DFT results

Crystal & Symmetry & System & Functional & Remark & Number of unpaired electrons per defect of charge 0 \\
\hline
zinc-blende GaSb & F-43m & Rh atom occupying a Ga lattice site (Rh$_{Ga}$) & r2SCAN+rVV10 & the spin is unsure; a lower state may be missing & 0.0 \\